Within r2SCAN+D3(BJ), InTeI (P21/c, No. 14) is found to have a calculated minimum direct band gap of 1.987 eV.